DFT results

LAK gives HfGeSi2O8 (Pm) a me* of 0.68 m₀.

DFT (PBEsol) predicts that AlGa4NP4 (P1) (biaxially strained by -1.6% in the (001) plane) has a me* of 0.34 m₀.

mTASK predicts that Ca2ZnSO6 (R-3) has a me* of 0.50 m₀.

TASK gives KSrP (P4/nmm) a me* of 0.39 m₀.